DFT results

## tetragonal HfTi₂Zn (P4/mmm)
GAM results
average volume per atom: 18.1 Å³ per atom